Simulation summary

1. Heusler TiPd2Sn (Fm-3m): BEEF-vdW (remark: without LO-TO splitting) ω_max(Γ) 168 cm-1
2. In3Ga3Sb2P4 (Cm), under biaxial strain of +1.6% in the (001) plane, other dimensions fixed: r2SCAN (remark: without LO-TO splitting) ω_max(Γ) 330 cm-1
3. Tl3TaSe4 (I-43m): PBEsol (remark: without LO-TO splitting) ω_max(Γ) 274 cm-1
4. Y2NiAg (Amm2), +4.5% [001]/[100] shear strain: HSE06 (remark: without LO-TO splitting) ω_max(Γ) 191 cm-1
5. InYO2 (R-3m): LDA (remark: without LO-TO splitting) ω_max(Γ) 583 cm-1
6. InGa3PAs3 (P3m1): PBEsol (remark: without LO-TO splitting) ω_max(Γ) 329 cm-1
7. BePbS2 (Pmc21): PBEsol+U (remark: without LO-TO splitting) ω_max(Γ) 569 cm-1
8. Mg6GaSn (P4/mmm): HSE06 (remark: without LO-TO splitting) ω_max(Γ) 256 cm-1